{"formula": "ZrRh5In2", "sg": "I4/mmm", "xc": "r²SCAN", "resistivity times mean free path along worst axis [×10⁻¹⁶ Ω m²]": 46.9}